First-principles data

Ag2TiSc (space group Pmma, orthorhombic); DFT-r2SCAN; computed band gap: 0.0 eV
BiGa6Ca3Sb2 (space group C2/m, monoclinic); DFT-r2SCAN; lowest optical phonon at the zone centre (negative if imaginary): -38.53 cm⁻¹
Cu3PSe4 (space group P-43m, cubic); SevenNet-l3i5 (machine-learned potential); longitudinal speed of sound in a polycrystal: 4.043 km/s; transverse speed of sound in a polycrystal: 1.751 km/s; elastic Debye temperature: 213.4 K
Zn2HgCdSe4 (space group R3m, rhombohedral); SOGGA; volume: 25 Å³/atom
Zn3MgO4 (space group P-43m, cubic), external pressure of 8 GPa; DFT-PBEsol; volume: 11 Å³/atom
PdZrSi (space group P-62m, hexagonal); MACE-MPA-0 (machine-learned potential); energy of formation: -0.9 eV/atom
AlAu2Hf (space group Fm-3m, cubic); DFT-PBEsol; volume: 17 Å³/atom
Ti3Au (space group P4/mmm); DFT-r2SCAN (remark: without LO-TO splitting); top optical phonon: 273 cm-1
cubic FeNaCs2Cl6, under +2.25% shear between [001] and [110]; PBEsol+U; net moment: 0.5 μB/atom
NiPt2Ge (space group Fmmm, orthorhombic); optB88-vdW (remark: doubtful: the average over energy may be far from the value at the Fermi level itself, and can even change the other way); density of states within about 0.2 eV of the Fermi level: 0.378 states/eV per atom
akimotoite (MgSiO3), uniaxial strain ε = +1.5% along [1-100]; DFT-r2SCAN; energy relative to the unstrained cell: 2.337 meV/atom; uniaxial stress, positive in tension: 5.665 GPa
Zn4S3Se (space group Pmm2, orthorhombic); DFT-r2SCAN (remark: without LO-TO splitting); top optical phonon: 329 cm-1
Mn4FeGe3 (space group P4/mmm, tetragonal); DFT-HSE06 (remark: doubtful); volume: 16 Å³/atom
SrTlB2O6 (space group R-3); DFT-PBEsol; density of states within about 0.2 eV of the Fermi level: 0.485 states/eV per atom; shear modulus (Hill average): 29.36 GPa; Young's modulus (Hill average): 79.42 GPa; elastic constant C11: 153.1 GPa; elastic constant C12: 83.49 GPa; elastic constant C13: 68.47 GPa
Mg5S2Se2Te (space group R3m, rhombohedral); DFT-r2SCAN; mean electron mass: 0.25 m_e
Sn3ZrS7Se (space group P3m1, trigonal); r2SCAN+D3(BJ); hole mass (harmonic mean over directions): 0.570 m_e
Hf2ZnN (space group P63/mmc); DFT (LDA); volume: 15 Å³/atom
Hf2GeSb3 (space group P-4m2, tetragonal); DFT-PBEsol; computed band gap: 0.0 eV
NiRh2Co (space group I-4m2, tetragonal); rMS-RPBEl; computed band gap: 0.0 eV
In4Sn (space group C2/m), -1.5% biaxial strain in the (001) plane; DFT-r2SCAN; strain normal to the (001) plane: 1.890 %
CaSrB4C4 (space group I422, tetragonal); DFT-r2SCAN; density: 3.216 g/cm³; mean distance to the nearest neighbour: 1.791 Å; lattice constant a: 5.377 Å; lattice constant c: 7.819 Å; mean distance from Ca to its 16 nearest neighbours: 2.834 Å; mean distance from Sr to its 16 nearest neighbours: 2.834 Å
TlKTeSe4 (space group Cm, monoclinic), +1.6% (001) biaxial strain; DFT-PBEsol; energy relative to the unstrained cell: 1.714 meV/atom; mean in-plane stress, positive in tension: 0.576 GPa
Co3Fe2Ge (space group P-3m1, trigonal); PBEsol+SOC; density of states within about 0.2 eV of the Fermi level: 0.905 states/eV per atom; largest spin moment on one atom: 2.798 μB; largest orbital moment on one atom, in size: 0.066 μB
Hf3Sr2O8 (space group C2/m, monoclinic), external pressure of 1.5 GPa; evGW@r2SCAN; computed smallest direct gap: 7.311 eV